Computed values

With DFT-r2SCAN, we obtain for a largely disordered IrMg/a-HfO2 stack (remark: a learned potential made the glass) a vacuum WF of the gate electrode with the dielectric removed of 3.643 eV and an unrelaxed interfacial separation energy per unit area of 3.827 J/m2.

With DFT-r2SCAN, we obtain for crystalline TiAlN2 on amorphous HfO2 with 4.5 O/nm² between them (remark: a learned potential made the glass) a vacuum WF of the gate electrode with the dielectric removed of 6.093 eV.

With DFT-r2SCAN, we obtain for a crystalline CuNi/a-ZrO2 stack (remark: a learned potential made the glass) a vacuum WF of the gate electrode with the dielectric removed of 5.027 eV and an unrelaxed interfacial separation energy per unit area of 1.266 J/m2.

Calculations on V3Ti on amorphous Al2O3 with DFT-r2SCAN (remark: a learned potential made the glass) yield a vacuum WF of the gate electrode with the dielectric removed of 3.615 eV and an unrelaxed interfacial separation energy per unit area of 3.427 J/m2.

With DFT-r2SCAN, we obtain for an Ir3W/a-Al2O3 stack (remark: a learned potential made the glass) a vacuum WF of the gate electrode with the dielectric removed of 4.939 eV and an unrelaxed interfacial separation energy per unit area of 1.900 J/m2.

Calculations on largely disordered Y3Nb on amorphous Al2O3 with DFT-r2SCAN (remark: a learned potential made the glass) yield a vacuum WF of the gate electrode with the dielectric removed of 2.936 eV and an unrelaxed interfacial separation energy per unit area of 3.774 J/m2.

Calculations on a largely disordered La/a-Al2O3 stack, with 4.5 O/nm² at the interface with DFT-r2SCAN (remark: a learned potential made the glass) yield a vacuum WF of the gate electrode with the dielectric removed of 2.800 eV.

Calculations on a crystalline HfNb/a-Al2O3 stack, with 7 O/nm² at the interface with DFT-r2SCAN (remark: a learned potential made the glass) yield a vacuum WF of the gate electrode with the dielectric removed of 4.235 eV and an unrelaxed interfacial separation energy per unit area of 2.479 J/m2.